Relaxed structures from a DFT study of a free-standing (010) film of 6 cation layers cut from antipolar orthorhombic (Pbca) Hf0.5Zr0.5O2; indexed on a 10.0 × 5.2 × 5.1 Å cell, Hf and Zr in alternate planes, at +1.5% biaxial strain, bare

They can include metastable forms, forms that only their symmetry keeps from distorting, and reference structures, such as a clean host or a free molecule. Many lattices were held, and may come from another functional. Learned potentials proposed many of the starting structures, and made any amorphous part.

A film (12 Hf, 48 O and 12 Zr atoms), relaxed in r2SCAN+rVV10:
72
Lattice="5.1393 0 0 0 10.173 0 0 0 28.7" pbc="T T F"
O 2.67 2.65 7.026
O 5.088 4.946 7.017
O 5.026 7.736 7.026
O 2.608 10.032 7.017
Zr 3.868 3.818 8.03
Zr 3.829 8.904 8.03
Hf 1.813 1.275 8.175
Hf 0.744 6.362 8.175
O 0.23 2.566 8.912
O 2.374 5.074 8.933
O 2.328 7.652 8.913
O 0.184 10.16 8.934
O 2.795 0.03 9.583
O 2.748 2.551 9.614
O 4.901 5.116 9.583
O 4.948 7.638 9.613
Hf 1.275 3.818 10.432
Hf 1.283 8.905 10.432
Zr 4.238 1.279 10.461
Zr 3.46 6.365 10.461
O 0.803 0.524 11.423
O 4.779 3.068 11.44
O 1.756 5.611 11.422
O 2.918 8.154 11.44
O 2.17 3.058 12.148
O 0.388 8.144 12.148
O 3.376 0.591 12.217
O 4.322 5.678 12.217
Zr 3.845 3.822 13.141
Zr 3.853 8.908 13.141
Hf 1.635 1.29 13.175
Hf 0.924 6.376 13.175
O 0.167 0.009 14.141
O 0.21 2.574 14.088
O 2.392 5.095 14.14
O 2.348 7.661 14.088
O 2.715 0.009 14.561
O 2.761 2.573 14.593
O 4.983 5.095 14.561
O 4.937 7.66 14.594
Zr 4.2 1.285 15.537
Hf 1.284 3.821 15.533
Zr 3.498 6.371 15.537
Hf 1.275 8.908 15.533
O 0.804 0.546 16.511
O 4.753 3.082 16.518
O 1.755 5.632 16.511
O 2.945 8.168 16.518
O 2.198 3.012 17.22
O 0.361 8.099 17.22
O 3.374 0.537 17.307
O 4.325 5.624 17.306
Zr 3.835 3.791 18.244
Zr 3.865 8.878 18.243
Hf 1.671 1.256 18.252
Hf 0.889 6.343 18.252
O 0.246 0 19.119
O 0.189 2.524 19.074
O 2.314 5.087 19.118
O 2.371 7.611 19.074
O 2.768 2.535 19.772
O 4.97 5.046 19.764
O 4.932 7.622 19.772
O 2.73 10.133 19.765
Zr 4.397 1.243 20.583
Hf 1.295 3.79 20.602
Zr 3.303 6.33 20.583
Hf 1.265 8.877 20.601
O 0.115 2.645 21.669
O 2.493 4.896 21.683
O 2.444 7.73 21.669
O 0.07 9.983 21.683
